Calculations on the reaction O-H* + SiMe3(NHSiMe3) → O-SiMe3* + SiMe3(NH2) (first ligand exchange) on a-SiO₂ with 4.1 OH/nm² (1.45 nm² supercell) with r²SCAN+rVV10 (remark: one patch of a glass that a learned potential made) yield a length of the new Si-O bond in the product of 1.69 Å and a length of the new H-O bond in the product of 0.97 Å.
Calculations on the gas-phase dissociation MeSO3H → SO2(OH) + CH3 (parent molecule: methanesulfonic acid) with PBE0-D3(BJ)//ωB97X-D3(BJ) (remark: not checked against measurements) yield a bond dissociation energy at 0 K of 3.20 eV.
Calculations on Na on the Zn site in wurtzite ZnO (N_defect = 1e20 cm^-3, charge state -1, free-carrier scattering omitted) with r²SCAN + T-matrix and Boltzmann transport (remark: this method missed its lab check on dopants that give free carriers) yield a mean phonon-defect scattering rate from the mass change alone (1.5 THz) of 0.34 ns⁻¹, a mean phonon-defect scattering rate from the mass change alone (2 THz) of 1.0 ns⁻¹, a mean phonon-defect scattering rate from the mass change alone (3 THz) of 9.2 ns⁻¹ and a mean phonon-defect scattering rate from the mass change alone (4 THz) of 25 ns⁻¹.
Calculations on the F-transfer step from adsorbed ZnF₂ to the Ir(111) surface, ZnF₂* → ZnF* + F* with r²SCAN+rVV10//rev-vdW-DF2 (remark: this method puts whole depositions too far uphill) yield a reaction energy (each species adsorbed separately) of 0.11 eV.
Calculations on one impact of a neutral 25 eV F atom on surface-fluorinated monoclinic HfO₂(1̄11) (F areal density 18.3 nm⁻²) (incident along the normal, on a line that passes 1.14 Å from F 1.0 Å above the top and 1.30 Å from Hf 0.5 Å below the top, slab at 0 K, at the moment of the greatest force on the projectile) with r²SCAN (remark: not checked against measurements; one trajectory, not a mean) yield a potential energy (relative to the slab at rest and the projectile far away) of 11.55 eV.
Calculations on an O atom (neighbours Zn at 1.90 Å (which has 4 O), Zn at 1.93 Å (4 O), In at 2.14 Å (5 O)) in non-crystalline In–Ga–Zn oxide with [In]:[Ga]:[Zn] = 1:1:2 (quenched, defect-free, sample ID 5) with LAK ΔSCF on r²SCAN geometries (remark: not checked against measurements; a learned potential made the glass) yield a core-level O 1s binding-energy shift (relative to its element's mean in the defect-free film) of -0.97 eV.
With rev-vdW-DF2//r²SCAN+rVV10, we obtain for the reaction AlMe3 → AlMe2* + Me* (AlMe3 = trimethylaluminium) at a full inhibitor layer of butanethiol (bound by BuSH → C4H9S* + ½ H2; 5.7 per nm²) on clean (0001) surface of ruthenium (surface cell area 1.57 nm²) (remark: not checked against measurements; the inhibitors move aside, over an unknown barrier; the top may be a constrained point on the way into the layer) a transition-state energy (relative to the separated reactants) of 1.71 eV.
Calculations on a neutral Lu atom interacting with a neutral Tl atom in vacuum (lowest-energy electronic solution found, vs. two non-interacting atoms) with scalar-relativistic ωB97M-V (remark: not checked against measurements) yield an interaction energy (0.45 Å apart) of 7622.3 eV, an interaction energy (0.5 Å apart) of 5357.9 eV, an interaction energy (0.6 Å apart) of 2725.4 eV, an interaction energy (0.7 Å apart) of 1501.6 eV, an interaction energy (0.8 Å apart) of 866.1 eV and an interaction energy (0.9 Å apart) of 517.4 eV.
With ωB97M-V/SMD//B3LYP-D4 with 12 explicit outer waters plus a DLPNO-CCSD(T) correction found without them, we obtain for the proton dissociation step [Al(C₄H₅O₆)(H₂O)₄]^2+ <=> [Al(C₄H₄O₆)(H₂O)₄]^+ + H^+ in water (ligand, in any protonation state: L-tartrate) (remark: the same calculation in ωB97M-V/SMD missed its lab check; the method's mean absolute error on like measurements is 1.9 log units) a pKa at 25 °C of 0.2.
With r²SCAN, we obtain for an O atom (bonded to 1 In and 3 Zn; 3.17 Å from the defect) at an O vacancy holding one H (charge +1; as H on metal; the missing O was bonded to 1 Ga and 2 Zn; nearest metals Ga at 1.7 Å, Zn at 1.8 Å, Zn at 2.4 Å, Zn at 3.3 Å and Zn at 3.4 Å) in amorphous InGaZnO₄ with a low mass density of 5.53 g cm⁻³ (remark: not checked against measurements; a learned potential made the glass; without the cell's charged background, about 0.2 eV higher per unit of positive charge; with the core hole its sign may differ) an initial-state O 1s binding-energy shift (relative to its element's mean in the defect-free film) of 0.69 eV and an initial-state O 1s binding-energy shift (relative to the same atom without the defect) of -0.08 eV.
Calculations on La on Zr's site in a stack of orthorhombic Hf0.5Zr0.5O2 between W(001) electrodes with 6.0 more O per nm² (7-fold O-coordinated site in o-Hf₀.₅Zr₀.₅O₂, 8.0 Å from the outer electrode plane at interface 1, 7.5×10¹³ cm⁻²) with r²SCAN (remark: one site in one model; not checked against measurements) yield a formation energy at the electrode's Fermi level (against double hcp La and hcp Zr) of 0.82 eV.
Calculations on the etch step (*Si)SiCl3 + Cl(g) → *Si• + SiCl4(g) (Cl• breaking the last Si-Si back bond) on Si(111) with a full layer of H, one on each top Si atom (1.15 nm² supercell) with HSE06-D3(BJ)//r²SCAN+rVV10 (remark: this method missed its lab check on barriers; a barrierless path may exist; a lower path may exist; its electronic state is in doubt; semilocal DFT tends to lower or remove radicals' barriers; the saddle covers only part of the step; the saddle may be that of another motion; without the halogen atom's spin-orbit coupling) yield a transition-state energy (relative to the separated reactants) of -0.20 eV.
Calculations on the gas-phase dissociative electron attachment e⁻ + SiMe2(OSiMe3)2 → CH3Si(O)(CH3)OSi(CH3)3⁻ + SiMe3 (parent molecule: octamethyltrisiloxane) with ωB97M-V//ωB97X-D3(BJ) (remark: not checked against measurements) yield a thermochemical threshold energy at 0 K of 2.71 eV.
Calculations on the gas-phase dissociation HfPhCl3⁻ → HfPhCl2⁻ + Cl with ωB97M-V//ωB97X-D3(BJ) (remark: not checked against measurements) yield a dissociation energy at 0 K of 5.29 eV.
With harmonic transition-state theory on optB88-vdW//rev-vdW-DF2, we obtain for the O-transfer step from adsorbed MoO₃ to the Mo(110) surface, MoO₃* → MoO₂* + O* (remark: the same calculation in rev-vdW-DF2 missed its lab check on barriers) a log10 of the forward rate constant in s⁻¹ (200 °C) of 9.5, a log10 of the forward rate constant in s⁻¹ (300 °C) of 10.0, a log10 of the forward rate constant in s⁻¹ (400 °C) of 10.4, a log10 of the backward rate constant in s⁻¹ (300 °C, per site at unit coverages) of 3.6 and a log10 of the reaction probability per collision from the gas (300 °C) of 0.0.
Calculations on Pca2₁ Hf₀.₅Zr₀.₅O₂ ((111) film, 0% biaxial strain, one Hf₁₆Zr₁₆O₆₄ SQS, lowest-barrier unconstrained switching path found, 32 f.u.) with LDA (remark: not checked against measurements) yield a switching barrier of 57.0 meV per formula unit.
With HSE06, we obtain for Ga on the Si site in 4H-SiC (4H polytype, charge 0, spin 1/2, on the hexagonal site of Si, about C1 symmetry, nucleus: Si with 4 C at 1.85 to 1.89 Å, 1.85 Å from the atom with the most spin) (remark: the isotropic part lacks core polarization) an isotropic ²⁹Si hyperfine coupling a of 16.1 MHz and an axial ²⁹Si hyperfine coupling b (A∥ = a + 2b) of 0.30 MHz.
With ωB97M-V//ωB97X-D3(BJ), we obtain for gaseous Si(OEt)2 (name: diethoxosilicon) (remark: not checked against measurements) a vertical ionization energy of 9.08 eV and an adiabatic ionization energy of 8.37 eV.
With scalar-relativistic MP2, we obtain for a neutral Co atom interacting with a neutral Sr atom in vacuum (lowest electronic state found, head-on collision, vs. center-of-mass energy) (remark: not checked against measurements; less sure, as one determinant describes the pair poorly; far from CCSD(T), as second order isn't enough) a distance of closest approach (at 1 eV) of 1.652 Å and a distance of closest approach (at 3 eV) of 1.558 Å.
With r²SCAN+rVV10, we obtain for the reaction Si-Si + H2O → Si-OH + H-Si of one molecule with one Si-Si bond in silicon (amorphous, hydrogenated, 10 at.% H, cell formula H₁₂Si₁₀₈) (at one 2.43 Å bond picked for a low transition state and for a low product, with the attacked Si bonded to 4 Si, and the leaving Si to 4 Si at angles of 62°, 91° and 119° to the bond) (remark: not checked against measurements; a learned potential made the glass; some cells of the glass have a lower form) an energy of the molecule beside the bond before it reacts (relative to the free gas and the empty glass) of 0.14 eV.
With r²SCAN-D4//ωB97X-D3(BJ), we obtain for the RuH(CO)₂⁻ + CO⁺ ion-pair channel of gas-phase RuH(CO)₃ under electron impact (remark: not checked against measurements) a thermochemical threshold energy at 0 K of 13.82 eV.
With ωB97M(2)//PBE0-D3(BJ), we obtain for the gas-phase reaction Sb(OtBu)3 + H2O → Sb(OH)(OtBu)2 + tBuOH (remark: not checked against measurements) a reaction enthalpy at 298 K of 3.3 kJ/mol.
With transition-state theory on ωB97M-V//r²SCAN+rVV10, we obtain for the reaction MoO2Br2 → MoO2Br* + Br* on Mo native oxide, modeled as a-MoO₃ with 4.1 OH/nm² (cell footprint 1.46 nm², gas pressure set to 10 Pa) (remark: r2SCAN+rVV10 missed its lab check on sticking probabilities; from a constrained structure, not a true saddle; one patch of a glass that a learned potential made; with estimated vibrations) a log10 of the rate constant of the reaction from the adsorbed state in s⁻¹ (250 °C) of 7.6.
Calculations on W_Ru in a-Ru₇₀Ta₃₀ (site-averaged) with RPBE on r²SCAN geometries (remark: not checked against measurements; a learned potential made the glass; some hops don't start from their lowest state; sites were chosen for an easy hop of the host's atom) yield a binding energy to a neighbouring Ru vacancy (positive if they attract) of 0.14 eV and a barrier to hop into a neighbouring Ru vacancy of 0.31 eV.